Mg5O4F2 [P-3m1] / vdW-DF3-opt2 / ρ 3.38 g/cm3 / signed distance to the hull of all other phases (positive above) 38 meV per atom
orthorhombic MgMnO2(OH)2 [Fdd2, No. 43] / DFT (PBE) / ρ 3.80 g/cm3 / signed distance to the hull of all other phases (positive above) 34 meV per atom / cohesive energy per atom 4.50 eV/atom
orthorhombic BaVN2Br [C222_1, No. 20] / r²SCAN+rVV10 / ρ 4.99 g/cm3 / cohesive energy per atom 5.18 eV/atom
NaNiSn [P21/c] / r2SCAN meta-GGA / ρ 5.06 g/cm3 / signed distance to the hull of all other phases (positive above) 207 meV per atom / cohesive energy per atom 3.01 eV/atom / Fermi-level density of states 0.40 per eV per atom
KMnCrSe2 [P3m1] / r2SCAN meta-GGA / ρ 4.12 g/cm3 / signed distance to the hull of all other phases (positive above) 87 meV per atom / cohesive energy per atom 3.46 eV/atom
cubic intermetallic CrMn [Fd-3m, No. 227] / r2SCAN meta-GGA / ρ 6.27 g/cm3 / signed distance to the hull of all other phases (positive above) 48 meV per atom / cohesive energy per atom 3.31 eV/atom / Fermi-level density of states 0.62 per eV per atom
hexagonal BaInO2F [P-6m2, No. 187] / r2SCAN meta-GGA / ρ 5.37 g/cm3 / signed distance to the hull of all other phases (positive above) 326 meV per atom / cohesive energy per atom 4.65 eV/atom
tetragonal manganese monoxide (MnO) [P4_2/mnm, No. 136] / r²SCAN+U / ρ 4.23 g/cm3; vs expt.: MnO (Fm-3m): density 5.45 g/cm³ (298 K)